First-principles data

- HfSnSiGeO$_{7}$ (P1, no. 1): PBEsol (remark: doubtful: the cell and its end members may not have kept one structure) mixing enthalpy with respect to C2 SnHfGe$_{2}$O$_{7}$ and C2 SnHfSi$_{2}$O$_{7}$ 2.687 meV/atom